Computed values

According to r2SCAN, In5Mg8Pt in I-4m2 has an absorption of a small sphere in water (400 to 700 nm) of 9.2 μm²/μm³ and an absorption of a small sphere in water (700 to 1350 nm) of 2.6 μm²/μm³.